Calculated properties

We ran r2SCAN+U on calcium manganese fluoride (Ca2Mn3F10) (R-3m, no. 166) and found that its maximum local moment m_max is 4.40 μB, its spontaneous magnetization is 0.00 T and its energy of the lowest non-ferromagnetic order relative to the ferromagnetic state is -4 meV per magnetic atom.
We ran r2SCAN+U on iron indium hafnium oxide (FeInHf2O6) (Pca21, no. 29) and found that its maximum local moment m_max is 3.29 μB, its spontaneous magnetization is 0.00 T and its energy of the lowest non-ferromagnetic order relative to the ferromagnetic state is -73 meV per magnetic atom.
As measured, FeF3 (R-3c) has a saturation magnetisation of 0.004 T (300 K, weak ferromagnetic moment). As measured, FeF3 (pyrochlore, Fd-3m) has an ordered moment of 3.32 μB (for Fe, neutron diffraction). When FeF3 (Pmmn) is calculated with r2SCAN+U, the maximum local moment m_max is 3.88 μB, the spontaneous magnetization is 0.00 T and the energy of the lowest non-ferromagnetic order relative to the ferromagnetic state is -87 meV per magnetic atom.
We ran r²SCAN on CaSc2Ni (P4/nmm) (remark: the magnetic order is undecided) and found that its maximum local moment m_max is 0.06 μB, its spontaneous magnetization is 0.01 T and its absolute spin polarisation at the Fermi level is 2 %.
We ran r²SCAN on gallium ruthenium oxide (Ga2RuO5) (Pc, no. 7) and found that its maximum local moment m_max is 1.00 μB, its spontaneous magnetization is 0.00 T and its energy of the lowest non-ferromagnetic order relative to the ferromagnetic state is -69 meV per magnetic atom.
When NiPd2Hg intermetallic (P4/mmm, no. 123) is calculated with r²SCAN, the maximum local moment m_max is 1.01 μB, the spontaneous magnetization is 0.00 T, the absolute spin polarisation at the Fermi level is 0.00 % and the energy of the lowest non-ferromagnetic order relative to the ferromagnetic state is -5 meV per magnetic atom.
We ran r²SCAN on lithium manganese gallium telluride (Li2Mn2GaTe5) (P21, no. 4) and found that its maximum local moment m_max is 4.33 μB, its spontaneous magnetization is 0.34 T, its absolute spin polarisation at the Fermi level is 100 % and its energy of the lowest non-ferromagnetic order relative to the ferromagnetic state is 16 meV per magnetic atom.
When LiV7As8 (C2/m) is calculated with r²SCAN, the maximum local moment m_max is 1.69 μB, the spontaneous magnetization is 0.08 T, the absolute spin polarisation at the Fermi level is 12 % and the energy of the lowest non-ferromagnetic order relative to the ferromagnetic state is -30.7 meV per magnetic atom.
When BaSr3Bi2Fe2O12 (P1) is calculated with r2SCAN+U, the maximum local moment m_max is 3.93 μB, the spontaneous magnetization is 0.00 T and the energy of the lowest non-ferromagnetic order relative to the ferromagnetic state is -93 meV per magnetic atom.
We ran r2SCAN+rVV10 on titanium tantalum niobium telluride (Ti2TaNb7Te16) (P-6m2, no. 187) (remark: the magnetic order is undecided) and found that its maximum local moment m_max is 0.85 μB, its spontaneous magnetization is 0.00 T, its absolute spin polarisation at the Fermi level is 0.00 % and its energy of the lowest non-ferromagnetic order relative to the ferromagnetic state is -1 meV per magnetic atom.
We ran r²SCAN on europium titanium chromium arsenide (EuTiCr3As5) (P63mc, no. 186) and found that its maximum local moment m_max is 6.80 μB, its spontaneous magnetization is 0.60 T, its absolute spin polarisation at the Fermi level is 30 % and its energy of the lowest non-ferromagnetic order relative to the ferromagnetic state is -43 meV per magnetic atom.
When Cs4AgCu(HF2)F7 (Pmmm, no. 47) is calculated with r2SCAN+U+rVV10, the maximum local moment m_max is 0.81 μB, the spontaneous magnetization is 0.04 T and the energy of the lowest non-ferromagnetic order relative to the ferromagnetic state is -19 meV per magnetic atom.